Calculated properties

r²SCAN+rVV10 with HSE06 band edges gives a MoTeSe/PtSeTe heterobilayer a conduction band step from the bottom layer to the top layer of -0.389 eV.